Computed values

PBE0-D3(BJ) gives gaseous TaF5(NHMe2) a minimum Ta-F distance from the central atom to a ligand of 1.854 Å, a longest Ta–F coordination distance at the Ta center of 1.887 Å, a central-atom-to-ligand Ta-N distance of 2.325 Å, an intrinsic atomic orbital charge on the central Ta of 2.19 e and a QTAIM charge on the central Ta of 3.25 e.

r2SCAN+rVV10 gives (Mg, La) co-substituted perovskite CaTiO<sub>3</sub> (1 Mg on Ti sites and 2 La on Ca sites per 8 formula units) (lowest arrangement found, stress-free, space group P1, pseudocubic axes a ≤ b ≤ c) (remark: not checked against measurements; the perovskite cell's tilts and polarity may come from its cation order; functionals disagree on how polar it is; the cell is polar, so this may be a frozen ferroelectric's response; includes local shifts around the defects) an ionic dipole moment per unit volume from formal charges of 7.5 μC/cm².

a collision-limit estimate on ωB97M(2)//PBE0-D3(BJ) predicts that the gas-phase reaction [SnH2]2 → 2 SnH2 (remark: not checked against measurements) has a log₁₀ of the upper-bound high-pressure-limit rate coefficient in s⁻¹ at 200 °C of 0.1, a log₁₀ of the upper-bound high-pressure-limit rate coefficient in s⁻¹ at 300 °C of 3.0 and a log₁₀ of the upper-bound high-pressure-limit rate coefficient in s⁻¹ at 400 °C of 5.0.

transition-state theory on r2SCAN+rVV10 gives the reaction Si-Si + HF → Si-F + H-Si of one molecule with one Si-Si bond in silicon-rich hydrogenated amorphous silicon nitride (SiN:H) with 13% H (modelled as Si52N56H16) (at one 2.34 Å bond picked as typical, with the attacked Si bonded to 3 N and 1 Si, and the leaving Si to 3 N and 1 Si at angles of 94°, 101° and 129° to the bond) (remark: not checked against measurements; the glass is a bond-switching model; other bonds change too; the highest of 2 saddles; no tunnelling or back reaction) a log10(A/s⁻¹) at 900 °C (ZPE term included in A) of 13.2.

HSE06 on r2SCAN geometries predicts that an O atom (neighbours Ga at 1.84 Å (which has 4 O), Zn at 1.96 Å (4 O), In at 2.04 Å (4 O); 2.72 Å from the defect) at an O vacancy (charge +2; the missing O was bonded to 2 In and 1 Zn; nearest metals In at 2.3 Å, In at 2.6 Å, Zn at 2.8 Å, Ga at 2.9 Å and Ga at 3.4 Å) in amorphous indium gallium zinc oxide with an atomic ratio of In:Ga:Zn = 3:2:1 (remark: such values missed their lab check; a learned potential made the glass) has a nuclear quadrupole coupling constant C_Q of ¹⁷O of 4.43 MHz and an asymmetry parameter of the nuclear quadrupole interaction of 0.62.

r2SCAN+rVV10 gives a free-standing (010) film of 8 cation layers cut from antipolar orthorhombic (Pbca) Hf0.5Zr0.5O2 (indexed on a 10.0 × 5.2 × 5.1 Å cell, Hf and Zr in alternate planes, bare) (remark: not checked against measurements) an average net cation charge from Bader analysis in cation layer 7, counted from the termination with the higher vacuum level of 2.66 e and an average net cation charge from Bader analysis in cation layer 8, counted from the termination with the higher vacuum level of 2.58 e.

transition-state theory on RPBE with r2SCAN+rVV10's prefactor predicts that a single Ir atom adsorbed on Mo(211) (remark: the same calculation in r2SCAN+rVV10 missed its lab check on barriers; the prefactor is assumed, and may be tenfold off) has an adatom-surface atom exchange rate per path at 25 °C of 1.1e-09 s⁻¹, an adatom-surface atom exchange rate per path at 100 °C of 2e-05 s⁻¹, an adatom-surface atom exchange rate per path at 250 °C of 1.4 s⁻¹ and an adatom-surface atom exchange rate per path at 400 °C of 710 s⁻¹.

DFT-r2SCAN gives the 17 O atoms (those within 4 Å of the defect) at an O vacancy holding two H (charge 0; as two H on metals; the missing O was bonded to 2 In and 1 Zn; nearest metals In at 2.0 Å, Zn at 2.1 Å, In at 2.1 Å, Zn at 3.6 Å and Zn at 3.6 Å) in underdense amorphous InGaZnO<sub>4</sub> of density 5.53 g/cm³ (remark: not checked against measurements; a learned potential made the glass) a mean O 1s ΔBE (initial state, same atoms, defective minus defect-free) of 0.06 eV.

r2SCAN+rVV10 gives the reaction GeH4(g) + Cl* → H* + GeH3Cl(g) (exchange with a surface group; the two bonds swap partners) at a surface Ge atom on Cl-covered Ge(110) (1.36 nm² cell) (remark: includes the strain of a crowded layer) a product-state bond length of the newly formed H–Ge bond of 1.52 Å.

B3LYP-D4/C-PCM predicts that the intermediate in the aqueous cleavage of the Si-Si bond of SiH2(OH)-SiH2SiH3 (a cluster model of silicon) by water (3 further explicit waters, in pure water, direct path with no adduct; at this point: with the bond broken and a new group on the center) has a distance between the central Si and the leaving Si of 4.253 Å.

r2SCAN+rVV10//rev-vdW-DF2 gives the reaction Zr(N(CH3)2)* → Zr* + N(CH3)2* on Si-terminated ZrSi2(021) (axes c < a < b) (remark: this method puts whole depositions too far uphill) a reaction energy E<sub>rxn</sub>, non-interacting separate adsorbates of 0.03 eV.

r2SCAN-D4//ωB97X-D3(BJ) gives the gas-phase dissociative ionization e⁻ + EtNH2 → C2H5⁺ + NH2 + 2 e⁻ (parent molecule: ethylamine) a thermochemical threshold E<sub>th</sub>(0 K) of 11.52 eV.